{"formula": "Mg3CuAl3Ge2", "sg": "P31m", "xc": "HISS", "density of states within about 0.4 eV of the Fermi energy [states/eV per atom]": 0.207}
{"formula": "Sn3Ge8Si", "sg": "Pmm2", "case": "neutral tin vacancy (V_Sn) (next to 2 Si and 2 Sn), supercell of 24 atoms", "xc": "PBEsol", "density of states within about 0.4 eV of the Fermi energy [states/eV per atom]": 0.253}
{"formula": "Ta2NbCN2", "sg": "P3m1", "xc": "MS0", "density of states within about 0.4 eV of the Fermi energy [states/eV per atom]": 0.400}
{"formula": "SiSbTe3", "sg": "Cm", "xc": "r2SCAN+rVV10", "density of states within about 0.4 eV of the Fermi energy [states/eV per atom]": 0.413}
{"formula": "RuO2", "sg": "Pa-3", "case": "Lu substituting for Ru, 1 in 8", "xc": "HSE06", "density of states within about 0.4 eV of the Fermi energy [states/eV per atom]": 0.279}
{"formula": "ScTiMn4", "sg": "F-43m", "case": "neutral titanium-on-scandium antisite (Ti_Sc), supercell of 24 atoms", "xc": "r2SCAN+rVV10", "remark": "doubtful", "density of states within about 0.4 eV of the Fermi energy [states/eV per atom]": 0.743, "DOS spin polarization near E_F [%]": 40.90, "total spin moment m_s of the cell [μB]": 14.65, "max. atomic spin moment m_s [μB]": 1.519}
{"formula": "Hf2Ta4C5", "sg": "C2/m", "case": "N substituting for C (next to 6 Hf), 1 in 15", "xc": "HISS", "density of states within about 0.4 eV of the Fermi energy [states/eV per atom]": 0.208}
{"formula": "TaSeS", "sg": "Pm", "xc": "r2SCAN+D3(BJ)", "remark": "doubtful: the cells may differ in a second way, such as a distortion that only some of them made, so their differences needn't come from the stated change", "density of states within about 0.4 eV of the Fermi energy [states/eV per atom]": 0.493, "mixing enthalpy with respect to R3m TaSe2 and R3m TaS2 [meV per atom]": -2.084}